{"compound": "amorphous InGaZnO4 of low density (4.75 g/cm³)", "system": "O atom (bonded to 2 In and 1 Ga; 3.30 Å from the defect) at an O vacancy (charge +2; the missing O was bonded to 3 In; nearest metals In at 2.4 Å, In at 2.6 Å, In at 2.9 Å, Zn at 3.1 Å and In at 4.0 Å)", "method": "DFT (r2SCAN)", "remark": "not checked against measurements; a learned potential made the glass; without the cell's charged background, about 0.2 eV higher per unit of positive charge; with the core hole its sign may differ", "initial-state O 1s core-level binding energy shift relative to the O average in the defect-free film [eV]": 0.48, "change in the atom's initial-state O 1s binding energy on introducing the defect [eV]": 0.41}
{"compound": "amorphous InZnO_x (In/Zn = 1/3)", "system": "O atom (bonded to 1 In and 3 Zn; 3.71 Å from the defect) at an O vacancy (charge 0; the missing O was bonded to 2 In and 2 Zn; nearest metals In at 1.4 Å, Zn at 2.1 Å, In at 2.7 Å, Zn at 3.2 Å and Zn at 3.3 Å)", "method": "DFT (r2SCAN)", "remark": "not checked against measurements; a learned potential made the glass; includes a lasting rearrangement of the glass; with the core hole its sign may differ", "initial-state O 1s core-level binding energy shift relative to the O average in the defect-free film [eV]": 0.29, "change in the atom's initial-state O 1s binding energy on introducing the defect [eV]": 0.23}
{"compound": "amorphous indium gallium zinc oxide with an atomic ratio of In:Ga:Zn = 1:3:2", "system": "O atom (bonded to 2 Ga and 1 Zn; 2.69 Å from the defect) at interstitial H (charge -1; as H on metal; nearest metals Ga at 1.5 Å, Zn at 2.5 Å, In at 2.5 Å, Ga at 3.0 Å and Zn at 3.4 Å)", "method": "DFT (r2SCAN)", "remark": "not checked against measurements; a learned potential made the glass; usually not the lowest form at this charge; without the cell's charged background, about 0.2 eV higher per unit of positive charge; with the core hole its sign may differ", "initial-state O 1s core-level binding energy shift relative to the O average in the defect-free film [eV]": -0.45, "change in the atom's initial-state O 1s binding energy on introducing the defect [eV]": -0.23}
{"compound": "amorphous indium gallium zinc oxide with an atomic ratio of In:Ga:Zn = 2:1:1", "system": "O atom (bonded to 3 In; 3.65 Å from the defect) at interstitial H (charge -1; as a hydroxyl; nearest metals Ga at 2.4 Å, Zn at 2.6 Å, Ga at 2.6 Å, Ga at 2.6 Å and In at 2.9 Å)", "method": "DFT (r2SCAN)", "remark": "not checked against measurements; a learned potential made the glass; the structure isn't a minimum in HSE06; metals trap two of the electrons, and in HSE06 such forms are almost never as stable as charge +1; includes a lasting rearrangement of the glass; without the cell's charged background, about 0.2 eV higher per unit of positive charge; with the core hole its sign may differ", "initial-state O 1s core-level binding energy shift relative to the O average in the defect-free film [eV]": -0.22, "change in the atom's initial-state O 1s binding energy on introducing the defect [eV]": -0.25}
{"compound": "SiO2/strained-Si0.75Ge0.25(001) (in-plane lattice constant of Si)", "system": "model's only O atom bonded to one H and one Si in the amorphous SiO2 in a stack", "method": "PBEsol on HSE06 geometries", "remark": "atoms' shifts narrowly missed their lab check; one small model of the interface; the alloy is an ordered stand-in", "oxygen 1s core-level binding-energy shift (initial state) from the average over the amorphous SiO2 interior [eV]": -0.58}
{"compound": "amorphous In-Ga-Zn oxide (In:Ga:Zn = 1:1:2)", "system": "O atom (bonded to 1 In, 1 Ga and 1 Zn; 3.20 Å from the defect) at an O vacancy holding one H (charge +1; as H on metal; the missing O was bonded to 1 In, 1 Ga and 1 Zn; nearest metals Ga at 1.6 Å, In at 2.1 Å, Zn at 2.4 Å, Zn at 3.2 Å and Zn at 3.3 Å)", "method": "DFT (r2SCAN)", "remark": "not checked against measurements; a learned potential made the glass; without the cell's charged background, about 0.2 eV higher per unit of positive charge; with the core hole its sign may differ", "initial-state O 1s core-level binding energy shift relative to the O average in the defect-free film [eV]": -0.28, "change in the atom's initial-state O 1s binding energy on introducing the defect [eV]": -0.02}
{"compound": "amorphous InGaO_x (In/Ga = 1/1)", "system": "O vacancy holding two H (charge +2)", "method": "DFT (r2SCAN)", "remark": "not checked against measurements; a learned potential made the glass; without the cell's charged background, about 0.2 eV higher per unit of positive charge; with the core hole its sign may differ; some sites aren't minima in HSE06", "O 1s core-level shift ΔE_B in the initial-state approximation, averaged over O within 4 Å of the defect excluding hydroxyl groups and referenced to those atoms without the defect (mean value for 4 sites) [eV]": 0.20, "defect-induced change in the average initial-state 1s binding energy of the same non-hydroxyl oxygen atoms within 4 Å of the defect (minimum across 4 sites) [eV]": 0.13, "initial-state O 1s ⟨E_B(with defect) − E_B(without defect)⟩ over the same non-OH O atoms within 4 Å of the defect (maximum of 4 sites) [eV]": 0.29}
{"compound": "amorphous indium gallium zinc oxide with an atomic ratio of In:Ga:Zn = 4:1:1", "system": "O atom (bonded to 2 In, 1 Ga and 1 Zn; 2.77 Å from the defect) at an O vacancy holding one H (charge -1; as H on metal; the missing O was bonded to 1 In and 2 Ga; nearest metals Zn at 1.7 Å, In at 1.8 Å, In at 2.3 Å, In at 2.4 Å and Ga at 3.5 Å)", "method": "DFT (r2SCAN)", "remark": "not checked against measurements; a learned potential made the glass; metals trap two of the electrons, and in HSE06 such forms are almost never as stable as charge +1; without the cell's charged background, about 0.2 eV higher per unit of positive charge; with the core hole its sign may differ", "initial-state O 1s core-level binding energy shift relative to the O average in the defect-free film [eV]": 0.04, "change in the atom's initial-state O 1s binding energy on introducing the defect [eV]": 0.15}